formula; symmetry; theory; nearest-neighbour bond length d(Y–In) [angstrom]; nearest-neighbour spacing d(La–La) [angstrom]
LaY3In2; Pmc21; r²SCAN; 3.08; 3.43